First-principles data

With r2SCAN, we obtain for Co7Ge4 (cobalt germanide) (space group Cmcm, No. 63) a crystallographic density Dx of 8.82 g/cm³, a formation energy with respect to competing phases of 100 meV per atom, an atomisation energy per atom of 4.39 eV/atom and a N(EF) of 0.60 per eV per atom.

Calculations on S2Se14TlV8 (space group P2/m, No. 10) with r2SCAN yield a crystallographic density Dx of 4.63 g/cm³, a formation energy with respect to competing phases of 28 meV per atom, an atomisation energy per atom of 4.09 eV/atom and a N(EF) of 0.16 per eV per atom.

With r2SCAN, we obtain for intermetallic NbRh2Zn (space group Fm-3m, No. 225) a crystallographic density Dx of 10.32 g/cm³, an atomisation energy per atom of 5.24 eV/atom and a N(EF) of 0.719 per eV per atom.

As measured, Nb (Im-3m) has a density of 8.6 g/cm³ (wire) and a cohesive energy of 7.57 eV per atom. With r2SCAN, we obtain for Nb (space group Im-3m) (no spin) a crystallographic density Dx of 8.57 g/cm³, an atomisation energy per atom of 6.43 eV/atom and a N(EF) of 1.418 per eV per atom.

Calculations on Mn2GaAl3B2 (manganese gallium aluminum boride) (space group Pmmn, No. 59) with r2SCAN yield a crystallographic density Dx of 4.87 g/cm³, a formation energy with respect to competing phases of 59 meV per atom, an atomisation energy per atom of 4.24 eV/atom and a N(EF) of 0.29 per eV per atom.

Calculations on CsBi3O5 (space group P21/c) with r2SCAN yield a crystallographic density Dx of 7.51 g/cm³ and an atomisation energy per atom of 3.78 eV/atom.

With r2SCAN, we obtain for Hf4NbC4N (space group Cm) a crystallographic density Dx of 11.96 g/cm³, a formation energy with respect to competing phases of 10 meV per atom, an atomisation energy per atom of 7.91 eV/atom and a N(EF) of 0.22 per eV per atom.

In the lab, AlAs (F-43m) shows a density of 3.76 g/cm³ (cubic, 300 K) and a cohesive energy of 4 eV per atom (zincblende). With r²SCAN+rVV10, we obtain for AlAs (aluminum arsenide) a crystallographic density Dx of 3.72 g/cm³, a formation energy with respect to competing phases of -608 meV per atom and an atomisation energy per atom of 4.01 eV/atom.

Calculations on F48Pd7RbTaZn7 (space group R3, No. 146) with r²SCAN0 yield a crystallographic density Dx of 4.89 g/cm³ and a formation energy with respect to competing phases of 45 meV per atom.

With r2SCAN, we obtain for Sc2Zr2Tl4C3 (scandium zirconium thallium carbide) (space group P-3m1, No. 164) a crystallographic density Dx of 8.69 g/cm³, a formation energy with respect to competing phases of 18 meV per atom, an atomisation energy per atom of 5.18 eV/atom and a N(EF) of 0.28 per eV per atom.

With PBEsol, we obtain for LiMg26Se26I (space group F-43m) a crystallographic density Dx of 3.29 g/cm³ and a formation energy with respect to competing phases of 69 meV per atom.

With r²SCAN+rVV10, we obtain for PbSnI6 (space group P-3m1) a crystallographic density Dx of 4.93 g/cm³, a formation energy with respect to competing phases of 22 meV per atom and an atomisation energy per atom of 2.42 eV/atom.

Calculations on BC7Na (space group Pm, No. 6) with r2SCAN yield a crystallographic density Dx of 1.95 g/cm³, a formation energy with respect to competing phases of 29 meV per atom, an atomisation energy per atom of 6.81 eV/atom and a N(EF) of 0.02 per eV per atom.

Calculations on Li2CaO2 (lithium calcium oxide) (space group P6_3/mmc, No. 194) with r²SCAN+rVV10 yield a crystallographic density Dx of 2.40 g/cm³ and an atomisation energy per atom of 4.56 eV/atom.

With r²SCAN+rVV10, we obtain for Ac3N3O2Si (space group P-1, No. 2) (spin polarisation off) a crystallographic density Dx of 9.20 g/cm³ and an atomisation energy per atom of 6.36 eV/atom.

With vdW-DF3-opt2, we obtain for Br6Cd3Sb2 (space group R-3m, No. 166) a crystallographic density Dx of 5.33 g/cm³ and a formation energy with respect to competing phases of 23 meV per atom.

Experiment gives TiB (Pnma) a density of 4.52 g/cm³ and a cohesive energy of 279 kcal/mol (298 K). Calculations on TiB (titanium boride) (space group Immm, No. 71) with r2SCAN yield a crystallographic density Dx of 4.46 g/cm³, a formation energy with respect to competing phases of 92 meV per atom, an atomisation energy per atom of 6.24 eV/atom and a N(EF) of 0.41 per eV per atom.

With r2SCAN, we obtain for Ti2WReC4 (titanium tungsten rhenium carbide) (space group P-6m2, No. 187) (spin polarisation off) a crystallographic density Dx of 10.65 g/cm³, an atomisation energy per atom of 7.36 eV/atom and a N(EF) of 0.32 per eV per atom.

As measured, Pb3O4 (P42/mbc) has a density of 9070 kg/m³ (293 K). As measured, Pb3O4 (tetragonal, P42/mbc) has a cohesive energy of 3.3927 eV per atom (0 K). Calculations on Pb3O4 (lead oxide) (space group P2_1/c, No. 14) with r2SCAN yield a crystallographic density Dx of 8.45 g/cm³, a formation energy with respect to competing phases of 48 meV per atom and an atomisation energy per atom of 3.95 eV/atom.

With r²SCAN+rVV10, we obtain for intermetallic CaMg2Cd6 (space group Immm, No. 71) a crystallographic density Dx of 6.21 g/cm³, a formation energy with respect to competing phases of 40 meV per atom, an atomisation energy per atom of 1.70 eV/atom and a N(EF) of 0.28 per eV per atom.

With r²SCAN+rVV10, we obtain for AlBr3Cl4Tl4 (space group P6_3, No. 173) a crystallographic density Dx of 5.36 g/cm³, a formation energy with respect to competing phases of 32 meV per atom and an atomisation energy per atom of 3.20 eV/atom.

With r2SCAN, we obtain for Ge3MnTiWZr3 (space group Immm, No. 71) a crystallographic density Dx of 8.13 g/cm³, a formation energy with respect to competing phases of 60 meV per atom, an atomisation energy per atom of 5.62 eV/atom and a N(EF) of 0.50 per eV per atom.

Calculations on SSe2Zn3 (space group Cmc2_1, No. 36) with r²SCAN+rVV10 yield a crystallographic density Dx of 5.00 g/cm³, a formation energy with respect to competing phases of 8 meV per atom and an atomisation energy per atom of 3.12 eV/atom.

When AgCuSe (eucairite) is measured, the density is 7.887 g/cm³ (X-ray density). With r2SCAN, we obtain for AgCuSe (silver copper selenide) (space group C2/m, No. 12) a crystallographic density Dx of 7.03 g/cm³, a formation energy with respect to competing phases of 49 meV per atom and an atomisation energy per atom of 3.20 eV/atom.

Calculations on α-AgO4S (space group C2/c, No. 15) with r²SCAN+rVV10 yield a crystallographic density Dx of 4.48 g/cm³, a formation energy with respect to competing phases of -20 meV per atom and an atomisation energy per atom of 3.99 eV/atom.

Calculations on Ba3O6S (space group Cmc2_1, No. 36) with r2SCAN yield a crystallographic density Dx of 4.53 g/cm³, a formation energy with respect to competing phases of 44 meV per atom and an atomisation energy per atom of 5.14 eV/atom.

With r2SCAN, we obtain for Mg2FeIr5B2 (magnesium iron iridium boride) (space group P4/mbm, No. 127) a crystallographic density Dx of 14.07 g/cm³, a formation energy with respect to competing phases of -52 meV per atom, an atomisation energy per atom of 6.10 eV/atom and a N(EF) of 0.27 per eV per atom.

In the lab, MnAl (τ (L1_0), P4/mmm) shows a density of 5.2 g/cm³. Calculations on intermetallic MnAl (space group I4_1/amd, No. 141) with r2SCAN yield a crystallographic density Dx of 4.88 g/cm³, a formation energy with respect to competing phases of 37 meV per atom, an atomisation energy per atom of 3.70 eV/atom and a N(EF) of 0.36 per eV per atom.

With r2SCAN, we obtain for Hg2GeSiP4 (space group I-4) a crystallographic density Dx of 5.97 g/cm³, a formation energy with respect to competing phases of 4 meV per atom and an atomisation energy per atom of 2.94 eV/atom.

Calculations on Ca4SnS5 (space group C2/m) with r2SCAN yield a crystallographic density Dx of 3.09 g/cm³, a formation energy with respect to competing phases of 39 meV per atom and an atomisation energy per atom of 4.66 eV/atom.

With r2SCAN, we obtain for KSc9Zr4O2 (potassium scandium zirconium oxide) (space group P-6m2, No. 187) a crystallographic density Dx of 4.01 g/cm³, a formation energy with respect to competing phases of 88 meV per atom, an atomisation energy per atom of 4.82 eV/atom and a N(EF) of 0.64 per eV per atom.

With r²SCAN+U, we obtain for V2MoO7 (vanadium molybdenum oxide) (space group Pa-3, No. 205) a crystallographic density Dx of 3.11 g/cm³ and a formation energy with respect to competing phases of 22 meV per atom.